| Formula | Space group | Case | Method | Result |
|---|---|---|---|---|
| 3R-MoSSe | - | 2D sheet, 4L | PBE+D3(BJ) | cleavage energy 0.65 J/m² |
| CdHgTe2 | P3m1 | (11-20) surface, 4.6 Å film | LDA | theoretical smallest direct gap 1.846 eV |